compound	space group	case	theory	remark	result	lab value
Ba2TaO3N	Cmcm	-	DD-r2SCANH with spin-orbit coupling	-	calculated bandgap energy 2.5 eV	-
spinel manganese ferrite	#227	-	r²SCAN	-	density ρ 5.06 g/cc; E_hull (compound itself excluded from the hull) -1 meV per atom; atomisation energy per atom 5.21 eV per atom; density of states at the Fermi level 0.03 per eV per atom	density 5 g/cm³ (spinel, 293 K)
WNF3	Imm2	-	r2SCAN+U+rVV10	-	volume 13 Å3/atom	-
BaReO4Cl	Pmn21	-	r2SCAN+rVV10	-	volume 18 Å3/atom	-
Ta₃CoTe	#129	-	r2SCAN+rVV10	-	density ρ 12.93 g/cc; E_hull (compound itself excluded from the hull) 202 meV per atom; atomisation energy per atom 6.57 eV per atom; density of states at the Fermi level 0.65 per eV per atom	-
LuCrB₄	#65	-	PBEsol	metallic, and in good metals electrons carry most of the heat	mean sound velocity (Debye average) 5.68 km/s; maximum sound velocity over all directions 8.35 km/s; slowest speed of sound in any crystal direction 4.85 km/s; acoustic impedance Z (polycrystal) 65.4 MRayl; Cahill minimum thermal conductivity κ_min at 300 K 1.65 W/m-K	-
LaSn	P4/mmm	-	PBE	-	density ρ 7.07 g/cc; E_hull (compound itself excluded from the hull) 77 meV per atom; atomisation energy per atom 4.43 eV per atom; density of states at the Fermi level 0.93 per eV per atom	-
Eu2PBr	R-3m	-	r2SCAN+U, with Eu²⁺ and U = 5 eV	-	lowest-lying empty 4f level position calculated with r2SCAN + Hubbard U 9.4 eV; energy position of the topmost occupied 4f state from r²SCAN+U -0.8 eV	-
Mn₂NiAuSb₂	#160	-	r²SCAN	-	max. atomic moment 4.13 μ_B; μ_0M_s 0.90 T; absolute DOS spin polarization at E_F 81 %; energy of the lowest non-ferromagnetic order relative to the ferromagnetic state 92 meV per magnetic atom	-
NaCuMnTe₂	#160	-	r²SCAN	-	max. atomic moment 4.20 μ_B; μ_0M_s 0.00 T; energy of the lowest non-ferromagnetic order relative to the ferromagnetic state -79 meV per magnetic atom	-
Zr2TiGeO8	I-42m	-	r²SCAN	-	net magnetization 0.0 μB per atom	-
Li₂AgBi	#216	-	r²SCAN	-	bulk modulus B_0 44 GPa	-
potassium selenide	#62	-	HSE06	-	calculated lowest direct bandgap 2.96 eV	-
Na₄Ni₃ScO₈	#12	-	r²SCAN	-	volume 10 Å3/atom	-
CuZr3S6	R-3	compare: mixture	PBE	-	volume per atom (PBE) 20.44 Å3/atom; formation energy ΔE_f at the Perdew–Burke–Ernzerhof level -1.372 eV per atom	-
BaMgSnS₄	#9	-	PBE	-	density ρ 3.32 g/cc; E_hull (compound itself excluded from the hull) 28 meV per atom; atomisation energy per atom 3.88 eV per atom	-